Computed values

crystal & symmetry & case & method & remark & result \\
\hline
monoclinic CoNi$_{5}$ & P2/m & - & OFR2 & - & magnetic moment 0.82 μ_B/atom \\
W2N3 & P63/mmc & sheet, 3 layers & r2SCAN+D3(BJ) & - & cleavage energy E$_{cl}$ 0.63 J/m^2 \\
YScPd2Ga2 & P-3m1 & (10-10) surface, 11.4 Å film & WC & doubtful: it includes the strain energy of another functional's geometry & surface energy 1.87 J/m^2 \\
orthorhombic CaIrGa$_{4}$ & Pmma & Ga-site Hg (next to 2 Ca, 8 Ga and 2 Ir), 1-in-16 replacement & PBEsol & - & mean density of states in a window of roughly ±0.4 eV centred on E$_{F}$ 0.304 states/eV per atom \\